Computed values

## zircon-type LuVO4
r2SCAN results
a: 7.016 Å
lattice constant c: 6.215 Å
mass per unit volume: 6.294 g cm⁻³
mean NN distance: 1.795 Å
average distance from Lu to its 8 nearest neighbors: 2.325 Å
measured: a = 7.024, c = 6.232 Å (zircon type), density = 6.23 g/cm³ (zircon type)

## tetragonal TiNb2Ga [P42/mmc]
HSE06 results
calculated E_gap: 0.0 eV

## GeIn2Te4 [R3m]
rVV10 results
calculated E_gap: 0.0 eV

## Sr2CP2ClBr [Cm]
HSE06 results
remark: without LO-TO splitting
highest Γ-point phonon frequency: 1304 cm⁻¹

## tetragonal Si5C3Ge2 [I-4m2], (001) in-plane biaxial strain of +0.8%
PBEsol results
a: 3.358 Å
lattice constant c: 24.67 Å
mass per unit volume: 3.841 g cm⁻³
mean NN distance: 2.051 Å
min. C–1NN distance: 1.947 Å
distance from C to its farthest first-shell neighbor: 1.960 Å

## Fr2ZnTe2 [Ibam]
PBEsol results
remark: without LO-TO splitting
highest Γ-point phonon frequency: 182 cm⁻¹

## monoclinic Cd3Sn3BiAs2Sb3 [Cm]
PBEsol results
ΔHf: 0.0 eV atom⁻¹

## Ruddlesden-Popper Ba2ZrO4, external pressure of 9 GPa
r2SCAN results
remark: without LO-TO splitting
highest Γ-point phonon frequency: 588 cm⁻¹